Ta-doped Al(111) with 0.25 ML Ta substituted in the surface layer / r2SCAN+rVV10 (remark: the added element's arrangement is assumed) / d-band centre of top-layer Ta with respect to E<sub>F</sub>: 0.43 eV
W-doped Ta(110) with 0.25 ML W substituted in the surface layer / r2SCAN+rVV10 (remark: the added element's arrangement is assumed) / d-band centre of top-layer Ta with respect to E<sub>F</sub>: 1.19 eV / d-band centre of top-layer W with respect to E<sub>F</sub>: 0.55 eV
bare cubic TaN(100), distorted / rev-vdW-DF2 (remark: a soft, vacancy-free slab, unlike the real crystal) / d-band centre of top-layer Ta with respect to E<sub>F</sub>: 0.46 eV